Within rev-vdW-DF2, the band of the rock of CH3 bonded to C (mixed with the wag of CH2 bonded to C and Zn; the 2nd highest in wavenumber of 5 such; one mode per cell) at the reacting site after the step ZnEt2 → ZnEt* + Et* on clean Mo(110) (lateral cell size 1.1 nm²) (remark: such values missed their lab check in r2SCAN+rVV10; the product may have lower forms) is found to have a harmonic vibrational wavenumber ν̃ of 1109 1/cm. Within DFT-HSE06, the gold-boron pair (Au_Si–B_Si) in Si (silicon) (lowest formation energy configuration for each q) is found to have a relaxation volume for q = +1, E_F at the VBM of -14.6 Å3, a relaxation volume in charge state +1 with the Fermi level at the conduction band minimum of -17.4 Å3, a strain derivative of the defect formation energy, dE_f/dε, for biaxial tension in the (001) plane, q = +1, E_F at the VBM of 112 meV/%, a strain derivative of the defect formation energy for uniaxial stress along [110] (tensile strain positive), charge state +1, E_F at the VBM, minimum over defect orientations of 17 meV/% and a maximum strain derivative of the defect formation energy over orientations, uniaxial tension along [110], charge state +1, Fermi level at the VBM of 88 meV/%. Within r2SCAN with semicore states, an In atom (bonded to 6 O at 2.10 to 2.28 Å) in amorphous In-Ga-Zn oxide (In:Ga:Zn = 10:1:1) (defect-free, quenched sample 6) (remark: such values missed their lab check, which had only other elements; a learned potential made the glass; the sign means little, as η is near 1) is found to have a ¹¹⁵In nuclear quadrupole coupling constant (C_Q) of 179 MHz. Within G0W0@ωB97X-D3(BJ)//ωB97X-D3(BJ), gaseous InF(OH)2 (name: fluorodihydroxoindium) (remark: not checked against measurements) is found to have a binding energy of occupied level 2, counted from the highest, with levels of like energy grouped of 12.3 eV, a binding energy of occupied level 3, counted from the highest, with levels of like energy grouped of 12.5 eV, a binding energy of occupied level 4, counted from the highest, with levels of like energy grouped of 13.8 eV, a binding energy of occupied level 5, counted from the highest, with levels of like energy grouped of 15.0 eV, a binding energy of occupied level 6, counted from the highest, with levels of like energy grouped of 16.0 eV and a binding energy of occupied level 7, counted from the highest, with levels of like energy grouped of 17.2 eV. Within TASK on r2SCAN geometries, InAs (F-43m) with Ca on 1.56% of the In sites (2.8×10²⁰ cm⁻³) (periodic array of neutral dopants, at the undoped r2SCAN+rVV10 lattice, no spin-orbit coupling) (remark: not checked against measurements) is found to have a shift of the valence band maximum on doping, referenced to the host atomic cores of 0.015 eV, a Bloch spectral weight of the VB edge of 97 %, a VBM weight on Ca of 1.0 %, a ΔE_CBM (doped minus undoped, host cores aligned) of 0.065 eV, a spectral weight P_Km(k) of the conduction band edge state of 95 % and a Ca contribution to the conduction band minimum of 0.1 %. Within ωB97M-V/SMD//B3LYP-D4, the first TS of Si-N bond scission by the OH⁻ ion in aqueous solution (SiF3-NHSiH3 cluster model of silicon nitride) (6 further explicit waters, etchant at 1 mol/L, associative path; at this point: Si-O forms and H transfer) is found to have a Si-N WBO (bond to leaving group) of 0.84, an IAO charge on the central Si atom of 2.06 e, an IAO atomic charge on the departing N atom of -1.21 e and a Si-O Wiberg bond order (forming bond) of 0.05. the gas-phase reaction Ga(CF3)Cl2 → Ga(CF3)Cl + Cl was studied in a collision-limit estimate on ωB97M-V//PBE0-D3(BJ) (remark: not checked against measurements), where its upper-bound log10 k(p→∞) at 200 °C, with k in s⁻¹ equals -27.9, its upper-bound log10 k(p→∞) at 300 °C, with k in s⁻¹ equals -20.0 and its upper-bound log10 k(p→∞) at 400 °C, with k in s⁻¹ equals -14.4. Within DFT-r2SCAN, the germanium-strontium pair (Ge_Zr–Sr_Zr) in monoclinic zirconia (charge -2, atom: O with 1 Ge at 1.81 Å, 1 Zr at 2.10 Å and 1 Sr at 2.39 Å, 1.8 Å from the defect) is found to have a ground-state q_Bader(O) of -1.32 e and a Bader charge difference Δq of O (defective minus pristine crystal) of -0.02 e. NaCl-type AlN with 12.5% Ga and 12.5% La substitution on the cation sublattice (fully relaxed Al36Ga6La6N48 supercell, one special quasi-random structure) was studied in r2SCAN+rVV10, where its volume per cation equals 20.52 Å3. Within DFT-HSE06, In on P's site near the interface of Al2O3 on In-terminated InP(001) (1.1 Å into the InP from interface 2, the lower cation-terminated (001) face of InP against Al2O3, at a site bonded to 4 In) (remark: one site in one model) is found to have a total spin magnetisation in charge state -1 of 1 Bohr magnetons, a closest-neighbor bond length of the In atom, to another In, charge state -1 of 2.696 Å, an IAO charge on the indium atom (q = -1) of -0.28 e and a largest local magnetic moment by Hirshfeld analysis, on In, charge state -1 of 0.26 Bohr magnetons. Within rev-vdW-DF2, an ordered monolayer of the thiol C18H38S (R-SH → RS* + ½ H2, R = octadecyl) on bare θ-TaN(0001), ending in Ta (3.84 molecules per nm², 2 per cell) is found to have a number of gauche defects in the tails of 0 per cell, an average number of molecule–surface bonds of 3 per molecule and a mean bonding distance between sulfur in the molecule and tantalum in the surface of 2.54 Å. WCl5 adsorbed on bare bixbyite-structured In2O3(111) (intact molecule, surface coverage 0.56 nm^-2) was studied in r2SCAN+rVV10 (remark: the gap nearly closes, so it's sensitive to the cell and method; at best metastable, as a reacted form is lower in r2SCAN+rVV10), where its deformation energy of the substrate equals 2.25 eV, its molecular deformation energy on adsorption equals 2.07 eV, its E_int between the deformed adsorbate and surface equals -7.55 eV, its ΔE_c,nl on adsorption (nonlocal dispersion term) equals -0.61 eV, its change in zero-point energy upon adsorption equals 0.02 eV and its highest harmonic wavenumber of the adsorbate equals 382 1/cm. Within DD-PBE0 on HSE06 geometries, a substitutional tin impurity at the yttrium site (Sn_Y) in cubic yttrium oxide (Ia-3, No. 206) (charge 0, spin 1/2, on the Y site with 6 O at a mean 2.28 Å, about S6 symmetry, nucleus: Y with 6 O at 2.25 to 2.33 Å, 4.0 Å from the atom with the most spin, mean of 6 alike) (remark: this charge is never the stable one) is found to have a Voronoi spin population of the atom of 0.004 electrons. A Ga atom (bonded to 4 O; 3.19 Å from the defect) at interstitial H (charge -1; as H on metal; nearest metals In at 1.8 Å, Zn at 2.0 Å, In at 2.6 Å, Ga at 3.0 Å and Ga at 3.2 Å) in amorphous InGaZnO_x (In/Ga/Zn molar ratio 4/1/1) was studied in HSE06 on r2SCAN geometries (remark: such values missed their lab check; a learned potential made the glass; usually not the lowest form at this charge), where its ⁷¹Ga quadrupolar coupling constant C_Q equals 11.7 MHz. An O atom (neighbours Zn at 1.99 Å (which has 4 O), In at 2.09 Å (4 O), In at 2.18 Å (5 O), In at 2.30 Å (5 O); 2.65 Å from the defect) at an O vacancy holding one H (charge +1; as H on metal; the missing O was bonded to 4 In; nearest metals In at 1.9 Å, In at 2.4 Å, In at 2.4 Å, In at 2.8 Å and Zn at 3.5 Å) in amorphous In-Zn oxide (In:Zn = 2:1) was studied in r2SCAN ΔSCF (remark: not checked against measurements; a learned potential made the glass; without the cell's charged background, about 0.2 eV higher per unit of positive charge), where its XPS chemical shift ΔE_b of the O 1s level relative to its mean in the defect-free film equals 0.19 eV. Within rev-vdW-DF2//r2SCAN+rVV10, the reaction TiH* + 3 F* → Ti vacancy + TiHF3(g) at a top Ti atom (originally bonded to 4 O and 2 F) on fluorinated anatase TiO2(101), with 10.3 F per nm² (lateral cell area of 1.16 nm²) (remark: not checked against measurements; a state may be metastable) is found to have a desorption energy of the volatile etch product of 3.11 eV.